First-principles data

DFT-r2SCAN predicts that CuMgAuO2 in Cccm has a magnetic moment of 0.0 μ_B/atom.
r2SCAN+rVV10 predicts that IrPtSnSiSb in P4/nmm, tetragonal has a magnetic moment of 0.0 μ_B/atom.
DFT-r2SCAN predicts that Li2Ti2Te3 in P63/mmc (remark: the magnetic order is undecided) has a maximum atomic magnetic moment μ_max of 1.46 μB and a μ_0M_s of 0.00 T.
DFT-r2SCAN gives the (1 1 0) Ti12Cr12C5 surface in F-43m, cubic a surface energy per unit area of 2.2 J/m^2.
DFT-r2SCAN gives the (001) surface of Sr3BiMn2Ti2O12 in Cc a surface energy per unit area of 1.0 J/m^2.
r2SCANh gives VO2F in C2/m, monoclinic a calculated band gap E_g of 2.8 eV.
DFT-r2SCAN predicts that CuAuCdO in Pbcm, orthorhombic has a formation energy from the elements of -0.6 eV/atom.
DFT-r2SCAN predicts that Sc2BC2F in Pnma, orthorhombic has a theoretical density of 3.27 g/cm³, an energy relative to competing phases of 127 meV per atom and an atomisation energy per atom of 6.41 eV/atom.
r2SCAN+U gives Cr4Ti5Si3O20 in P1, triclinic a bulk modulus of 158 GPa.
r2SCAN+U gives FeZrO4 in I41/a a mean atomic volume of 11 Å3/atom.
r2SCAN+rVV10 predicts that PdCrSe3 in Pm, monoclinic has a maximum atomic magnetic moment μ_max of 2.92 μB, a μ_0M_s of 0.00 T, an absolute spin polarisation at the Fermi level of 15 % and a lowest energy among non-FM spin configurations, referenced to FM of -12 meV per magnetic atom.
r2SCAN+rVV10 predicts that RbMn2AsTe in I4mm, tetragonal has a mean atomic volume of 27 Å3/atom.